First-principles data

| Crystal | Case | Functional | Remark | Result |
|---|---|---|---|---|
| α-cristobalite SiO2(101) with 4.9 single silanols per nm² | etch step (*O)3TiF + HF(g) + H2O(g) → (*O)2TiF2···*OH + H2O(g) (HF adding across the Ti-O back bond, with H2O as the proton's relay; Ti in place of the reacting Si atom), 1.63 nm² cell | r2SCAN+rVV10 | a lower adsorbed state, with the proton already passed, may exist | zero-point vibrational energy (ZPVE) correction to the barrier height from the adsorbed state -0.01 eV; E$_{coads}$(with ZPE) − E$_{coads}$(without ZPE) for both molecules before reaction 0.18 eV |
| H-covered Si(001)-2×1 with unrebonded SB steps | reaction BH3(g) + H* → BH2* + H2(g) (exchange with a surface group; the two bonds swap partners) at a surface Si atom at a step's edge, 4.73 nm² cell | r2SCAN+rVV10 | the saddle covers only a later part of the step | ZPE(TS) − ZPE(adsorbed state) -0.13 eV; ZPE correction to the transition state energy, referenced to the separated reactants 0.00 eV |